Calculated properties

When Ba2CuNNi in No. 123 is calculated with DFT (r2SCAN), the field gradient Vzz (N) is -2.20 ×10²¹ V/m², the field gradient's asymmetry (N) is 0.00, the quadrupole coupling size (N) is 1.09 MHz and the highest NQR line (N) is 0.814 MHz. When P12Rh19Y5 in No. 189 is calculated with DFT (r2SCAN), the volume is 15 Å³/atom.